DFT results

At the r2SCAN level, a neutral Al vacancy in CaCu4Al8 (I4/mmm) (site 8j at 0.28 0.5 0, Al-rich) shows a unrelaxed formation energy of 1.01 eV and a change of net moment of 0.0 μB. According to r2SCAN, a neutral Sn vacancy in Y3RuAl3Sn2 (P-62m, No. 189) (Sn-rich) has a unrelaxed formation energy of 2.54 eV and a change of net moment of 0.0 μB.